First-principles data

r²SCAN predicts that the coincidence interface of RuAl(110) with Ti(0001) (CSL-type match of 10:18 surface cells, in-plane rotation 5.3°, Ti strain -2.2% and -4.2%) (remark: an idealized interface; the partner is strained, as a thick film wouldn't be) has a shortest Al-Ti distance across the interface of 2.73 Å and a shortest Ru-Ti distance across the interface of 2.46 Å.
r²SCAN predicts that the coincidence interface of Al(111) with Ti(0001) (matched at 13:12 surface cells, rotated by 16.1°, Ti strained by 0.2% and 0.2%) (remark: an idealized interface; a lower structure may exist; the misfit has moved into the conductor) has a shortest Al-Ti distance across the interface of 2.80 Å.